Calculated properties

crystal, symmetry, theory, remark, result
InRb₃Cs₂Br₆, C2/m, r²SCAN+rVV10, has imaginary modes, softest phonon mode frequency (negative if unstable) -26 cm^-1; highest lattice vibrational frequency 127 cm^-1; highest longitudinal-optic mode frequency at the Brillouin zone centre 127 cm^-1
U₃Sr₄BaO₁₄, Cmce, r²SCAN, has imaginary modes, softest phonon mode frequency (negative if unstable) -45 cm^-1; highest lattice vibrational frequency 766 cm^-1
Cu₆La₆O₁₇, C2/m, r²SCAN, has imaginary modes, softest phonon mode frequency (negative if unstable) -200 cm^-1
Ag3IrF8, C2, r²SCAN, has imaginary modes, softest phonon mode frequency (negative if unstable) -137 cm^-1
GaYSrS₄, P2₁/m, r²SCAN, has imaginary modes, softest phonon mode frequency (negative if unstable) -82 cm^-1; highest lattice vibrational frequency 423 cm^-1; highest longitudinal-optic mode frequency at the Brillouin zone centre 423 cm^-1
eta-carbide-type Pd₂Zr₄O, -, r²SCAN, has imaginary modes, softest phonon mode frequency (negative if unstable) -69 cm^-1; highest lattice vibrational frequency 372 cm^-1
YGdO₃, Pnma, r²SCAN, has imaginary modes, softest phonon mode frequency (negative if unstable) -111 cm^-1; highest lattice vibrational frequency 643 cm^-1
SrCoO3, C2/c, r²SCAN+U, has imaginary modes, softest phonon mode frequency (negative if unstable) -37 cm^-1; highest lattice vibrational frequency 691 cm^-1; highest longitudinal-optic mode frequency at the Brillouin zone centre 685 cm^-1
InSnF3, Cm, r²SCAN+rVV10, has imaginary modes, softest phonon mode frequency (negative if unstable) -31 cm^-1; highest lattice vibrational frequency 478 cm^-1; highest longitudinal-optic mode frequency at the Brillouin zone centre 478 cm^-1
BaSrLaNbO6, P222, r²SCAN, has imaginary modes, softest phonon mode frequency (negative if unstable) -87 cm^-1; highest lattice vibrational frequency 765 cm^-1
CaSn2O4, Imma, r²SCAN, has imaginary modes, softest phonon mode frequency (negative if unstable) -78 cm^-1; highest lattice vibrational frequency 642 cm^-1; highest longitudinal-optic mode frequency at the Brillouin zone centre 642 cm^-1
Na2MgB4N4H20, I41/a, r²SCAN, has imaginary modes, softest phonon mode frequency (negative if unstable) -77 cm^-1; highest lattice vibrational frequency 3508 cm^-1
ZnBaTeO₅, C2/c, r²SCAN, has imaginary modes, softest phonon mode frequency (negative if unstable) -33 cm^-1; highest lattice vibrational frequency 781 cm^-1
IrHf₂, Fd-3m, r²SCAN, has imaginary modes, softest phonon mode frequency (negative if unstable) -42 cm^-1; highest lattice vibrational frequency 174 cm^-1
AgBa₄F₁₀, R-3m, r²SCAN, has imaginary modes, softest phonon mode frequency (negative if unstable) -185 cm^-1
BiGa2O2(AsO4), C2/c, r²SCAN, has imaginary modes, softest phonon mode frequency (negative if unstable) -57 cm^-1; highest lattice vibrational frequency 834 cm^-1; highest longitudinal-optic mode frequency at the Brillouin zone centre 831 cm^-1
NiNb2O6, P42/mnm, r²SCAN+U, has imaginary modes, softest phonon mode frequency (negative if unstable) -101 cm^-1; highest lattice vibrational frequency 857 cm^-1
SrHfP₂O₈, P-3, r²SCAN, has imaginary modes, softest phonon mode frequency (negative if unstable) -66 cm^-1; highest lattice vibrational frequency 1230 cm^-1; highest longitudinal-optic mode frequency at the Brillouin zone centre 1229 cm^-1
GaInP₂S₈, P222, r²SCAN+rVV10, has imaginary modes, softest phonon mode frequency (negative if unstable) -16 cm^-1; highest lattice vibrational frequency 586 cm^-1; highest longitudinal-optic mode frequency at the Brillouin zone centre 582 cm^-1
CuLa₂SbS₅, Ima2, r²SCAN, has imaginary modes, softest phonon mode frequency (negative if unstable) -63 cm^-1; highest lattice vibrational frequency 358 cm^-1; highest longitudinal-optic mode frequency at the Brillouin zone centre 354 cm^-1
WAgCa₂O₆, P2₁/c, r²SCAN, has imaginary modes, softest phonon mode frequency (negative if unstable) -176 cm^-1; highest lattice vibrational frequency 798 cm^-1
BaAgCuF6, P312, r²SCAN, has imaginary modes, softest phonon mode frequency (negative if unstable) -39 cm^-1; highest lattice vibrational frequency 489 cm^-1; highest longitudinal-optic mode frequency at the Brillouin zone centre 489 cm^-1
V₃SrO₇, Pmmn, r²SCAN+U, has imaginary modes, softest phonon mode frequency (negative if unstable) -24 cm^-1; highest lattice vibrational frequency 1058 cm^-1; highest longitudinal-optic mode frequency at the Brillouin zone centre 1058 cm^-1
rock-salt zinc selenide, -, r²SCAN, has imaginary modes, softest phonon mode frequency (negative if unstable) -78 cm^-1; highest lattice vibrational frequency 200 cm^-1
CrMgSr₂N₄, Pmmn, r²SCAN, has imaginary modes, softest phonon mode frequency (negative if unstable) -56 cm^-1; highest lattice vibrational frequency 951 cm^-1; highest longitudinal-optic mode frequency at the Brillouin zone centre 951 cm^-1
Ba3Bi2RuO9, P-3c1, r²SCAN, has imaginary modes, softest phonon mode frequency (negative if unstable) -72 cm^-1
Ge₃As₂Te₆, R-3m, r²SCAN+rVV10, has imaginary modes, softest phonon mode frequency (negative if unstable) -85 cm^-1
AgYSrS₃, Cmcm, r²SCAN, has imaginary modes, softest phonon mode frequency (negative if unstable) -20 cm^-1; highest lattice vibrational frequency 305 cm^-1; highest longitudinal-optic mode frequency at the Brillouin zone centre 303 cm^-1
RhMgCa₂O₆, C2/m, r²SCAN, has imaginary modes, softest phonon mode frequency (negative if unstable) -119 cm^-1
Ca4Ti3O10, I4/mmm, r²SCAN, has imaginary modes, softest phonon mode frequency (negative if unstable) -205 cm^-1; highest lattice vibrational frequency 893 cm^-1; highest longitudinal-optic mode frequency at the Brillouin zone centre 830 cm^-1
barium orthothiophosphate (Ba₃P₂S₈), P-3m1, r²SCAN+rVV10, has imaginary modes, softest phonon mode frequency (negative if unstable) -41 cm^-1; highest lattice vibrational frequency 635 cm^-1; highest longitudinal-optic mode frequency at the Brillouin zone centre 634 cm^-1
TaCrYO₆, P-31c, r²SCAN+U, has imaginary modes, softest phonon mode frequency (negative if unstable) -308 cm^-1; highest lattice vibrational frequency 760 cm^-1